[DFT (LDA)] PdAuIn2 in P4/mmm, (110)-oriented surface, thickness t = 4.7 Å (remark: doubtful: the k-mesh, or the interpolation on it, may be too coarse): density of states within about 0.2 eV of the Fermi level = 0.303 states/eV per atom
[r2SCAN-L] Mg3ZnAl3Ge2 in P-62m, (10-10)-oriented surface, thickness t = 5.8 Å: density of states within about 0.2 eV of the Fermi level = 0.552 states/eV per atom
[r2SCAN+SOC] Ba5RhAu2 in Pbam, (010)-oriented surface, thickness t = 13.4 Å: density of states within about 0.2 eV of the Fermi level = 0.794 states/eV per atom
[DFT-PBEsol] TaRh2Zn in I4/mmm, (100) surface, 6.1 Å film: density of states within about 0.2 eV of the Fermi level = 1.005 states/eV per atom
[DFT-PBEsol] Ni3AgAl4 in P4/mmm, (110) surface, 6.1 Å film (remark: doubtful): density of states within about 0.2 eV of the Fermi level = 0.440 states/eV per atom
[AM05] Sr6N2OF3 in C2/m, (010) surface, 11.1 Å film (remark: doubtful: the average over energy may be far from the value at the Fermi level itself, and can even change the other way): density of states within about 0.2 eV of the Fermi level = 0.185 states/eV per atom
[r2SCAN-L] Rb2TcCl2I4 in C2/m: density of states within about 0.2 eV of the Fermi level = 1.436 states/eV per atom
[DFT-r2SCAN] Mg4ScZn5 in P4/mmm, (110)-oriented surface, thickness t = 4.6 Å (remark: doubtful: the cells may differ in a second way, such as a distortion that only some of them made, so their differences needn't come from the stated change): density of states within about 0.2 eV of the Fermi level = 0.391 states/eV per atom
[DFT-r2SCAN] Y8Ag2Ga, film, in (100) orientation,, ca. 8 Å thick, in the ordered crystal's own setting: density of states within about 0.2 eV of the Fermi level = 1.182 states/eV per atom
[DFT-HSE06] CaY8 in I4/mmm, (110) surface, 7.5 Å film: density of states within about 0.2 eV of the Fermi level = 1.358 states/eV per atom
[DFT-HSE06] YRh2Sn in P63/mmc, (10-10) surface, 7.7 Å film: density of states within about 0.2 eV of the Fermi level = 0.610 states/eV per atom
[DFT-r2SCAN] TaCrAlC in P-6m2, (11-20)-oriented surface, thickness t = 6.0 Å: density of states within about 0.2 eV of the Fermi level = 0.495 states/eV per atom, spin polarisation near the Fermi level = 28.72 %
[DFT-PBEsol] TaNbWSi6 in Fmm2, (100)-oriented surface, thickness t = 4.6 Å: density of states within about 0.2 eV of the Fermi level = 0.637 states/eV per atom
[DFT-PBEsol] Ba3Ca in P4/mmm, (110) surface, 10.1 Å film: density of states within about 0.2 eV of the Fermi level = 1.446 states/eV per atom
[DFT-r2SCAN] WSi2C3 in Imm2, (010)-oriented surface, thickness t = 9.6 Å: density of states within about 0.2 eV of the Fermi level = 0.239 states/eV per atom
[r2SCAN+rVV10] Rh4NiZn in C2/m, (010) surface, 3.9 Å film (remark: doubtful): density of states within about 0.2 eV of the Fermi level = 1.254 states/eV per atom
[DFT-HSE06] V4Al5 in I4/mmm, (001)-oriented surface, thickness t = 7.1 Å: density of states within about 0.2 eV of the Fermi level = 0.393 states/eV per atom
[HSE03] NbPd2 in Immm, (010)-oriented surface, thickness t = 11.7 Å: density of states within about 0.2 eV of the Fermi level = 0.662 states/eV per atom
[DFT-HSE06] CaLa4Te5 in I4/mmm: density of states within about 0.2 eV of the Fermi level = 0.464 states/eV per atom
[HSE12s] Nb2IrCo3 in P63/mmc, (10-10)-oriented surface, thickness t = 4.1 Å (remark: doubtful: the cells may be in different spin or electronic states, so their differences needn't come from the stated change): density of states within about 0.2 eV of the Fermi level = 0.548 states/eV per atom
[r2SCAN+SOC] In2B2As3Sb in Cm: density of states within about 0.2 eV of the Fermi level = 0.105 states/eV per atom
[r2SCAN+rVV10] LuNiAl2 in Cmcm, (001)-oriented surface, thickness t = 13.5 Å: density of states within about 0.2 eV of the Fermi level = 0.490 states/eV per atom
[DFT-PBEsol] Ti2CrRh in P4/mmm, (110)-oriented surface, thickness t = 6.4 Å: density of states within about 0.2 eV of the Fermi level = 1.093 states/eV per atom, spin polarisation near the Fermi level = -27.33 %, largest spin moment on one atom = 2.005 μB
[DFT-r2SCAN] TiAu4 in I4/m, (101) surface, 16.9 Å film: density of states within about 0.2 eV of the Fermi level = 0.462 states/eV per atom